First-principles data

formula, symmetry, case, functional, result
LiBa2LaBe2(CO3)6, C2, -, r2SCAN, crystal density 3.66 g/cm³; energy above the convex hull of competing phases 49 meV atom⁻¹; cohesive energy (E_coh) 6.04 eV/atom
MnCoB, Pnma, (201) surface, r2SCAN, surface energy γ 2.57 J/m2
Ir2LiB, "P4/mmm, #123", -, r2SCAN, ΔH_f 0.08 eV/atom
Mn2Na3P3, "P2_1, #4", -, r2SCAN, V/N 19.7 Å³ per atom